formula; symmetry; functional; remark; formation energy [eV/atom]
Ti2TaAl9; Fmmm; BEEF-vdW; -; -0.39
cubic Zr3SnO; No. 221; rSCAN; doubtful: it includes the strain energy of another functional's geometry; -1.31
monoclinic Sc4Te5Se; No. 5; HSE; -; -1.50
rhombohedral LaPd2In; No. 166; DFT-LDA; -; -0.77
hexagonal Sc2Ge; No. 194; HSE; -; -0.63
trigonal MgLaCu2Zn2; No. 164; GGA-PBEsol; -; -0.20
rhombohedral Hg4ZnS2Te3; No. 160; r²SCAN; -; -0.25
CoFePt2; I-4m2; r²SCAN; not the ground state; -0.12